Computed values

r2SCAN meta-GGA gives NbWSi4 [P4/mmm] a stiffness matrix element C33 of 491.1 GPa, a stiffness matrix element C44 of 213.2 GPa, a direction-averaged ωp of 3.822 eV, a bare in-plane plasma frequency ωp,ab of 4.385 eV, a product of resistivity and electron mean free path, averaged over directions of 22.52 10⁻¹⁶ Ω m² and a ρ0λ within the basal plane of 17.27 10⁻¹⁶ Ω m². DFT (PBEsol) predicts that GeSi3 [P3m1] (-1.5% uniaxial strain along [0001], other dimensions held) has a computed Eg of 0.20 eV.